Calculated properties

* bare Cu(100), reaction MoCl5 → MoCl4* + Cl* at a full inhibitor layer of butanethiol (bound by BuSH → C4H9S* + ½ H2; 5.9 per nm²), 1.01 nm² cell, gas at 10 Pa: transition-state theory on r2SCAN+rVV10 (remark: not checked against measurements; an unconfirmed saddle; each molecule is taken to wait as the bound ion; the adsorbed precursor is ionized, so this holds only at about one per cell; with estimated vibrations) log10 of the attempt frequency for reaction from the adsorbed state in s⁻¹ at 400 °C 12.5, decadic logarithm of the rate coefficient in s⁻¹ for reaction out of the adsorbed state at 400 °C -2.2
* NH$_{2}$/NH-terminated amorphous Si$_{3}$N$_{4}$ (4.3 NH$_{2}$/nm², 4.3 NH/nm²), reaction N-H* + Ru(EtCp)2 → N-Ru(EtCp)* + EtCpH (Ru(EtCp)2 = bis(ethylcyclopentadienyl)ruthenium) at a full inhibitor layer of octylphosphonic acid (bound by OctPO3H2 + NH2* → PC8H18O3* + NH3; 4.3 per nm²), less one molecule per cell,, at a gas pressure of 10 Pa, in a 1.16 nm² simulation cell: transition-state theory on r2SCAN+rVV10 (remark: not checked against measurements; from a constrained structure, not a true saddle; its edge-sharing tetrahedra may be unusually reactive; one patch of a glass that a learned potential made; the reference layer relaxed to a lower form; the slab has a lower form; with estimated vibrations) log10 of the attempt frequency for reaction from the adsorbed state in s⁻¹ at 250 °C 12.9, decadic logarithm of the rate coefficient in s⁻¹ for reaction out of the adsorbed state at 250 °C -51.6
* Si0.5Ge0.5(100)-(2×1), with one H on each dimer atom, reaction Si-H* + MoOCl4 → Si-(MoOCl4·H)*, 1.22 nm² cell, gas at 10 Pa: transition-state theory on r2SCAN+rVV10 (remark: this method missed its lab check on sticking probabilities; a higher saddle may lie on the way; an electron probably moves on adsorption; one random arrangement of the alloy; with estimated vibrations) log10 of the attempt frequency for reaction from the adsorbed state in s⁻¹ at 250 °C 11.9
* dried amorphous SiO$_{2}$ with 1.4 × 10¹⁴ free OH/cm² and strained, exposed surface Si, reaction [C2H6N]* + Ru(tmm)(CO)3 → [C2H6N]Ru(tmm)(CO)2* + CO (Ru(tmm)(CO)3 = tricarbonyl(trimethylenemethane)ruthenium) at a full inhibitor layer of (dimethylamino)trimethylsilane (bound by SiMe3(NMe2) → SiC3H9* + C2H6N*; 0.7 per nm²), at a gas pressure of 10 Pa, in a 1.45 nm² simulation cell: transition-state theory on r2SCAN+rVV10 (remark: not checked against measurements; an unconfirmed saddle; one patch of a glass that a learned potential made; the slab has a lower form; with estimated vibrations) log10 of the attempt frequency for reaction from the adsorbed state in s⁻¹ at 250 °C 12.7, decadic logarithm of the rate coefficient in s⁻¹ for reaction out of the adsorbed state at 250 °C -9.0
* bare Ru(0001) slab, reaction [C3H3N2]* + Ru(tmm)(CO)3 → [C3H3N2]Ru(tmm)(CO)2* + CO (Ru(tmm)(CO)3 = tricarbonyl(trimethylenemethane)ruthenium) at a full inhibitor layer of imidazole (bound by imidazole → C3H3N2* + ½ H2; 4.4 per nm²), at a gas pressure of 10 Pa, in a 1.57 nm² simulation cell: transition-state theory on r2SCAN+rVV10 (remark: not checked against measurements; a spectator ligand has slipped on or left its metal; an unconfirmed saddle; the top may be a constrained point on the way into the layer; with estimated vibrations) log10 of the attempt frequency for reaction from the adsorbed state in s⁻¹ at 250 °C 12.5, decadic logarithm of the rate coefficient in s⁻¹ for reaction out of the adsorbed state at 250 °C -1.4
* bare W(110) slab, reaction [C5H7O2]* + HfCl4 → Cl* + [C5H7O2]HfCl3* at a full inhibitor layer of acetylacetone (enol) (bound by Hacac → C5H7O2* + ½ H2; 2.7 per nm²), at a gas pressure of 10 Pa, in a 1.48 nm² simulation cell: transition-state theory on r2SCAN+rVV10 (remark: not checked against measurements; a higher saddle may lie on the way; an unconfirmed saddle; with estimated vibrations) log10 of the attempt frequency for reaction from the adsorbed state in s⁻¹ at 250 °C 11.3
* Mo(110) with a (2×1) array of threefold-coordinated O adatoms at a coverage of 0.5 ML, reaction Ru(EtCp)2 → C14H17Ru* + H* (by C-H scission, on the surface's metal atoms; Ru(EtCp)2 = bis(ethylcyclopentadienyl)ruthenium) at a full inhibitor layer of butanethiol (bound by BuSH → C4H9S* + ½ H2; 5.0 per nm²), at a gas pressure of 10 Pa, in a 1.82 nm² simulation cell: transition-state theory on r2SCAN+rVV10 (remark: not checked against measurements; a structure isn't fully relaxed; from a constrained structure, not a true saddle; with estimated vibrations) log10 of the attempt frequency for reaction from the adsorbed state in s⁻¹ at 250 °C 13.5, decadic logarithm of the rate coefficient in s⁻¹ for reaction out of the adsorbed state at 250 °C -24.5
* clean TiN(100), reaction Mo(CO)6 → Mo(CO)5* + CO* at a full inhibitor layer of butyltrihydroxysilane (bound by Si(nBu)(OH)3 → SiC4H11O3* + ½ H2; 5.6 per nm²), less one molecule per cell,, at a gas pressure of 10 Pa, in a 1.78 nm² simulation cell: transition-state theory on r2SCAN+rVV10 (remark: not checked against measurements; a surface atom is drawn up, over an unknown barrier; from a constrained structure, not a true saddle; its electronic state is in doubt; with estimated vibrations) log10 of the attempt frequency for reaction from the adsorbed state in s⁻¹ at 250 °C 10.6, decadic logarithm of the rate coefficient in s⁻¹ for reaction out of the adsorbed state at 250 °C -45.8
* amorphous HfO2 with 6.7 OH per nm², reaction [C2H3O2]* + Hf(NO3)4 → NO3* + [C2H3O2]Hf(NO3)3* at a full inhibitor layer of acetic acid (bound by AcOH + OH* → C2H3O2* + H2O; 6.7 per nm²), less one molecule per cell,, 1.19 nm² cell, gas at 10 Pa: transition-state theory on r2SCAN+rVV10 (remark: not checked against measurements; from a constrained structure, not a true saddle; one patch of a glass that a learned potential made; with estimated vibrations) log10 of the attempt frequency for reaction from the adsorbed state in s⁻¹ at 250 °C 13.1, decadic logarithm of the rate coefficient in s⁻¹ for reaction out of the adsorbed state at 250 °C -3.0
* bare Co(0001) slab, reaction Hf(NMe2)4 → C8H23HfN4* + H* (by C-H scission; Hf(NMe2)4 = tetrakis(dimethylamido)hafnium) at a full inhibitor layer of butylphosphonic acid (bound by BuPO3H2 → PC4H10O3* + ½ H2; 5.4 per nm²), at a gas pressure of 10 Pa, in a 1.47 nm² simulation cell: transition-state theory on r2SCAN+rVV10 (remark: not checked against measurements; a surface atom is drawn up, over an unknown barrier; from a constrained structure, not a true saddle; with estimated vibrations) log10 of the attempt frequency for reaction from the adsorbed state in s⁻¹ at 250 °C 9.9, decadic logarithm of the rate coefficient in s⁻¹ for reaction out of the adsorbed state at 250 °C -48.9
* bare Pt(111) slab, reaction [C5H4N]* + MoO2Cl2 → Cl* + [C5H4N]MoO2Cl* at a full inhibitor layer of pyridine (bound by pyridine → C5H4N* + ½ H2; 4.2 per nm²), at a gas pressure of 10 Pa, in a 1.67 nm² simulation cell: transition-state theory on r2SCAN+rVV10 (remark: not checked against measurements; an unconfirmed saddle; the adsorbed precursor is ionized, so this holds only at about one per cell; with estimated vibrations) log10 of the attempt frequency for reaction from the adsorbed state in s⁻¹ at 400 °C 12.3, decadic logarithm of the rate coefficient in s⁻¹ for reaction out of the adsorbed state at 400 °C -0.3
* OH-terminated 4H-SiC(0001) (one OH per surface Si atom), reaction O-H* + Mo(PhEt)2 → O-Mo(PhEt)(PhEt·H)* (Mo(PhEt)2 = bis(ethylbenzene)molybdenum), at a gas pressure of 10 Pa, in a 0.98 nm² simulation cell: transition-state theory on r2SCAN+rVV10 (remark: this method missed its lab check on sticking probabilities; a lower path may exist; an electron probably moves on adsorption; crowded by its periodic images; on the hexagonally stacked one of this polytype's two terraces; with estimated vibrations) log10 of the attempt frequency for reaction from the adsorbed state in s⁻¹ at 250 °C 13.4, decadic logarithm of the rate coefficient in s⁻¹ for reaction out of the adsorbed state at 250 °C -10.1